CuNiMg2 (P4/mmm) / HSE06 / density of states N(E) averaged over approximately EF ± 0.2 eV: 0.354 states/eV per atom / mean magnitude of the group velocity on the Fermi surface: 8.108 10⁵ m/s
Cu3WMo2Ti3Hf3 (Imm2) / PET-MAD-S 1.6 (machine-learned potential) / isotropic shear modulus μ (Hill approximation): 56.23 GPa / Young's modulus E in the Hill approximation: 149.3 GPa / ω_max(Γ) of the simulation cell: 261.2 cm⁻¹ / mixing enthalpy with respect to F-43m HfTiMoCu and F-43m HfTiWCu: -3.729 meV/atom / Poisson's ratio (Hill): 0.328 / vL (polycrystal): 4.533 km s⁻¹
chalcopyrite cadmium germanium arsenide (I-42d) / PBEsol / atomic volume: 25.0 Å3/atom
zinc telluride (P6_422), under uniaxial strain of +2.25% in the [0001] direction / PET-MAD-S 1.6 (machine-learned potential) / min. optical phonon freq. at Γ (imag. as negative): 52.81 cm⁻¹
AlCuPtAg (Pmmm) / r²SCAN / min. optical phonon freq. at Γ (imag. as negative): 84.22 cm⁻¹
BiLaRb2S4 (P2/m) / PBEsol / atomic volume: 28.9 Å3/atom
Pt2B (P6_3/mmc), shear strain of +1.12% between the [0001] and [11-20] directions / vdW-DF3-opt2 / density of states N(E) averaged over approximately EF ± 0.2 eV: 0.575 states/eV per atom / elastic strain energy: -0.068 meV/atom / shearing stress: -0.068 GPa
Al3GaInSb5 (Imm2) / r²SCAN / atomic volume: 30.4 Å3/atom